Simulation summary

At the DFT (PBEsol) level, niobium pentoxide (Nb2O5) (space group #59) shows a calculated band gap of 2.34 eV. In the lab, Nb2O5 (phase not stated) shows a band gap of 3.4 eV (approximate).
At the DFT (LDA) level, the (111) facet of cubic titanium hydride (23.0 Å film) (remark: doubtful: it includes the strain energy of another functional's geometry) shows a surface energy of 1.85 J/m2.
According to rigid-ion Morse (force field), TiGeO4 (space group #30) has a volume of 9.9 Å³/atom.
At the DFT (r2SCAN) level, the point defect Cd_{In} in ordered In0.5Ga0.5Sb (space group #156) (1 in 9) shows a substitution energy of 0.55 eV.
According to LAK, a freestanding sheet of In5GaTe5Se has an electron affinity of 3.94 eV.
At the DFT (PBEsol) level, the (110) facet of rocksalt zirconium nitride (space group #225) (11.3 Å film) shows a work function of 2.85 eV. As measured, ZrN (Fm-3m) has a work function of 3.9 eV.
According to DFT (PBE), the point defect Va_{Al}^{0} (site 6 of 9) in Al12As9SbP2 (space group #6) (24-atom cell) has a mean outward shift of the defect site's first shell of neighbours of -0.109 Å and a largest shift of a host atom of 0.195 Å.
According to WC, the (010) surface of SnGe5 (space group Imm2) (18.5 Å film, hydrogen-capped) has a calculated smallest direct gap of 0.216 eV.
According to PBE0@PBE, the (100) surface of MgZnO2 (space group Pmn21) (5.0 Å film) has an ionization energy of 7.53 eV.
At the rev-vdW-DF2 level, a freestanding sheet of orthorhombic silicon phosphide (2 layers) shows an ionization energy of 5.70 eV.
At the DFT (r2SCAN) level, the point defect P_{O} (site 8 of 8) in ordered Hf0.75Zr0.25O2 (space group #1) (1 in 16) shows a net spin moment of the cell of 1 μB and a largest spin moment on one atom of 0.386 μB.
According to DFT (r2SCAN), Co4PdPtNi8 (space group #10) has a net magnetic moment of 0.99 μB/atom.
At the DFT (PBEsol) level, the (110) facet of cubic cesium hexafluoroaluminate (9.8 Å film) shows an electron affinity of 1.66 eV.
According to r2SCAN+D3(BJ)-ATM, Sc4AlInN6 (space group #6) (remark: doubtful) has a mean electron effective mass of 0.42 m_e.
At the rVV10 level, a sheet of 2H-SnS2 (space group P-3m1) (3 layers) shows an ionization energy of 6.78 eV. As measured, SnS2 (P-3m1) has an ionisation energy of 6.44 eV (single crystal, 300 K, slight surface contamination, possible band bending, XPS).
According to HSE06@PBE, the point defect O_{i}^{0} in monoclinic hafnium oxide (space group #14) (24-atom cell) has a calculated widest gap near the Fermi level of 5.726 eV and a calculated gap between filled and empty levels of 5.726 eV. Experiment gives undoped HfO2 (monoclinic, P21/c) a band gap of 5.7 eV.
According to LDA (VWN), the (001) facet of bcc iron (space group #229) (18.4 Å film) has a density of states within about 0.2 eV of the Fermi level of 1.168 states/eV per atom, a spin polarisation near the Fermi level of 7.34 % and a largest spin moment on one atom of 2.872 μB.
At the DFT (PBEsol) level, the (111) surface of antifluorite Mg2Sn (space group Fm-3m) (7.9 Å film) (remark: doubtful: it includes the strain energy of another functional's geometry) shows a surface energy of 0.51 J/m2.
According to DFT (PBE), the point defect Mg_{Li}^{0} in LiMgH3 (space group #161) (70-atom cell) (remark: doubtful: the moment doesn't fit the electron count, so bands are partly filled on this k-mesh) has a net spin moment of the cell of 0.750 μB and a largest spin moment on one atom of 0.026 μB.
According to DFT (r2SCAN), the (110) facet of zincblende aluminum phosphide (space group #216) (11.7 Å film) has an electron affinity of 4.39 eV.
According to DFT (PBE), the point defect Zn_{In} in CuAu-I ordered In0.5Ga0.5As (1 in 8) has a substitution energy of 0.35 eV.
At the DFT (PBEsol) level, C11b tungsten disilicide (under -0.5% of biaxial strain in the (001) plane) shows a lattice constant a of 3.188 Å and a lattice constant c of 7.835 Å. Experiment gives unstrained WSi2 (MoSi2 type, I4/mmm) a = 3.212, c = 7.835 Å.
At the DFT (PBE) level, TaCo2Cu (space group #156) shows a density of states within about 0.2 eV of the Fermi level of 0.931 states/eV per atom, a mean Fermi velocity of 2.918 10⁵ m/s, a spin polarisation near the Fermi level of -47.69 % and a largest spin moment on one atom of 1.689 μB.
At the DFT (r2SCAN) level, the (100) facet of Mo2CSi (space group #31) (7.5 Å film) shows a surface energy of 2.66 J/m2.